Computed values

wurtzite AlN (P63mc), vacancy of Al, charge -1, spin 1, about Cs symmetry, nucleus: Al with 4 N at 1.86 to 1.90 Å, 1.89 Å from the atom with the most spin
functional: HSE06 hybrid DFT
remark: the isotropic part lacks core polarization
²⁷Al isotropic hyperfine coupling constant: -12.4 MHz
axial hyperfine coupling constant b of ²⁷Al with A∥ = a + 2b: 0.58 MHz

α-alumina (R-3c), C atom occupying an O lattice site, charge -1, spin 1/2, about C2 symmetry, nucleus: Al with 1 C at 1.88 Å and 5 O at 1.88 to 2.06 Å, 1.88 Å from the atom with the most spin, mean of 2 alike
functional: PBEsol on HSE06 geometries
remark: the isotropic part lacks core polarization
²⁷Al isotropic hyperfine coupling constant: -10.7 MHz
axial hyperfine coupling constant b of ²⁷Al with A∥ = a + 2b: 3.33 MHz